First-principles data

[LAK with a full core hole on r2SCAN geometries] amorphous ternary oxide containing gallium and zinc in a mole ratio of 1 to 1, O atom (neighbours Ga at 1.84 Å (which has 4 O), Ga at 1.87 Å (4 O), Zn at 1.95 Å (4 O)), defect-free, melt-quenched sample 2, broadened by 1 eV, energy scale aligned to the experimental peak of ZnO (remark: such values missed their lab check; a learned potential made the glass): onset of the O K-edge absorption (where the cross-section reaches 0.25 Mb) = 532.93 eV, centroid of the O K-edge absorption (over 528 to 548 eV) = 538.60 eV, peak energy of the O K-edge absorption (1st of 2 peaks) = 534.5 eV, peak energy of the O K-edge absorption (2nd of 2 peaks) = 536.9 eV
[PBEsol ΔSCF on HSE06 geometries] Al2O3/As-terminated In0.5Ga0.5As(001), added F atom (bonded to 2 Al at 1.78 to 2.00 Å with an angle of 110°; 1.4 Å into the amorphous Al2O3 from the interface) at a regular As-As bond with added F (charge -1; 0.2 Å into the In0.5Ga0.5As from the interface) in a stack (remark: atoms' shifts narrowly missed their lab check; one small model of the interface; the alloy is an ordered stand-in; the passivant doesn't stay bonded at the defect): core-level F 1s binding energy (from the valence band maximum of In0.5Ga0.5As, calibrated to one measured line) = 685.83 eV
[harmonic transition-state theory on r2SCAN+rVV10//rev-vdW-DF2] loss of one H atom from adsorbed HCOOH to the Ir(100) surface, leaving HCOO* and H* (remark: the same calculation in rev-vdW-DF2 missed its lab check on barriers): log10 of the forward rate constant in s⁻¹ (200 °C) = 10.3, log10 of the forward rate constant in s⁻¹ (300 °C) = 10.7, log10 of the forward rate constant in s⁻¹ (400 °C) = 11.1, log10 of the backward rate constant in s⁻¹ (300 °C, per site at unit coverages) = 2.4, log10 of the reaction probability per collision from the gas (300 °C) = 0.0
[r2SCAN-D4/SMD//B3LYP-D4] SiF-Si bond at a vertex of a ten-atom silicon cage with H caps, as on Si(111), under oxidation by HO2⁻ in water, 3 additional explicit water molecules, 1 M etchant, stepwise oxidation (remark: this method missed its lab check; the change with temperature is unreliable): log10 of the Eyring rate per bond in s⁻¹ (80 °C, 1 mol/L of etchant) = 4.7
[rev-vdW-DF2] hydroxylated α-cristobalite SiO2(101) (single silanols, 4.9 OH/nm²), band of the Si-O stretch of O bonded to Al and Si (mixed with the Al-O stretch of O bonded to Al and Si; one mode per cell) at the reacting site after the step O-SiMe3* + AlCl3 → O-AlCl2* + SiMe3Cl (earlier: SiMe3(NMe2) binds at O-H and loses NMe2 as HNMe2), 1.6 nm² supercell (remark: not checked against measurements; the product may have lower forms): infrared intensity (per cell, field normal to the surface) = 210 km/mol
[HSE06-D3(BJ)//r2SCAN+rVV10] hydroxylated m-HfO2(-111) with terminal and bridging OH coverages of 2.3 and 2.3 nm⁻², respectively, etch step HCl(g) → Cl (on 1 Hf) + H (on 1 O), with the surface's H-O formed, and O-H parted (HCl splitting its H-Cl bond, starting over Hf and O), surface unit cell of 1.31 nm² (remark: not checked against measurements): adsorption energy before reaction (negative if bound) = -0.60 eV, reaction energy (from the separated reactants to the product) = -1.70 eV
[r2SCAN+rVV10] (111)-oriented bixbyite In2O3 with a bare surface, Cl atom (bonded to 2 In of the surface) of reacted SiCl4 (split into Cl3Si (on O) and Cl (on In)), surface coverage 0.56 nm⁻² (remark: other products may be lower): shortest bond length Cl-In (to the surface) = 2.67 Å, longest bond length Cl-In (to the surface) = 2.70 Å, height above the adsorbate-free surface's top heavy atom = 0.9 Å
[optB88-vdW//rev-vdW-DF2] CH3OH(a) → CH2OH(a) + H(a) on the Mo(110) surface with a preadsorbed chlorine density of 8.9 atoms/nm², 1.12 nm² surface supercell (remark: not checked against measurements; the layer rearranges into a higher form than its reference, and a lower one may exist): reaction energy (each species adsorbed separately) = 1.13 eV
[r²SCAN] AlN in P6_3mc, ordered alloy with Mg substituting for 1 of 8 Al atoms, hexagonal wurtzite, P3m1-symmetric Al7MgN8 simulation cell with no net charge (remark: good to about 1 Å³): volume change per Mg atom (from the pure host) = 5.1 Å³
[r2SCAN on r2SCAN+rVV10 geometries] bare Pd(111), reacted InMe3 (split into CH3In (on Pd) and 2 × CH3 (on Pd)), coverage 0.95 per nm² (remark: other products may be lower): work function with the adsorbate = 4.47 eV
[HSE06-D3(BJ)//r2SCAN+rVV10] Si(100)-(2×1), with one OH and one H on each dimer, and every OH on the same side of the row, reaction O-H* + O-Ti(NMe2)3* → (O)2Ti(NMe2)2* + HNMe2 (later ligand exchange; following O-H* + Ti(NMe2)4 → O-Ti(NMe2)3* + HNMe2; the grafted Ti is bonded to one O of the surface), 1.18 nm² cell (remark: its k-points omit Γ, so the gap may be too wide; the saddle covers only part of the step): calculated gap of the thin slab with its surface states (at the transition state) = 1.92 eV
[HSE06 on r2SCAN geometries] amorphous multicomponent oxide with In, Ga and Zn cations in a mole ratio of 1:2:1, O atom (bonded to 1 In and 2 Ga; 3.18 Å from the defect) at an O vacancy holding two H (charge 0; as two H on metals; the missing O was bonded to 1 In, 1 Ga and 1 Zn; nearest metals Zn at 1.8 Å, Ga at 2.1 Å, In at 2.6 Å, Ga at 3.1 Å and Ga at 3.2 Å) (remark: such values missed their lab check; a learned potential made the glass): quadrupole coupling C_Q of ¹⁷O = 5.39 MHz